Calculated properties

Calculations on ZnVGe (space group P4/nmm, no. 129) with PBEsol yield an atomic volume of 14.6 A^3/atom. Calculations on MgTi2Zn (space group P4mm) with r2SCAN+SOC yield an atomic volume of 17.3 A^3/atom. Calculations on InAl5AsSb5 (space group P3m1, no. 156) (biaxially strained by -1.5% in the (11-20) plane) with TM yield an atomic volume of 28.3 A^3/atom. Calculations on Ag4Zn2InGa (space group Cmmm, no. 65) (-0.75% uniaxial deformation along [001]) with PET-MAD-S 1.6 (machine-learned potential) yield an atomic volume of 17.1 A^3/atom. Calculations on Zr4InB2S (space group P-6m2) with SevenNet-0 (machine-learned potential) yield an atomic volume of 17.9 A^3/atom. With PET-OMat-S (machine-learned potential), we obtain for InGa3Al4P8 (space group R3m, no. 160) an atomic volume of 21.5 A^3/atom. With HSE06, we obtain for ScNbSn (space group P4/nmm, no. 129) an atomic volume of 21.5 A^3/atom. With MACE-MPA-0+D3(BJ) (machine-learned potential), we obtain for InGa2S2Se (space group Cm) an atomic volume of 24.5 A^3/atom. With r2SCAN, we obtain for BaMgAl (space group I4/mmm, no. 139) (-1% uniaxial deformation along [110]) an atomic volume of 31.9 A^3/atom. With MACE-MPA-0 (machine-learned potential), we obtain for Hf2SnPtS8 (space group C2/m, no. 12) an atomic volume of 22.7 A^3/atom. With r2SCAN+D3(BJ), we obtain for CaYC4 (space group Cmmm, no. 65) (+3% uniaxial deformation along [001]) an atomic volume of 14.7 A^3/atom. Calculations on MgPt2In (space group I4/mmm, no. 139) (biaxially strained by +3% in the (001) plane) with r2SCAN yield an atomic volume of 16.8 A^3/atom. With r2SCAN, we obtain for LaNiGe2 (space group R-3m) an atomic volume of 19.5 A^3/atom. With rSCAN, we obtain for LiAs3 (space group C2/m, no. 12) an atomic volume of 19.9 A^3/atom. Calculations on MgYPt2Al2 (space group P-3m1, no. 164) with r2SCAN+rVV10 yield an atomic volume of 18.0 A^3/atom. Calculations on MgCdSSe (space group P3m1, no. 156) with PET-MAD-S 1.6+D3(BJ) (machine-learned potential) yield an atomic volume of 25.4 A^3/atom.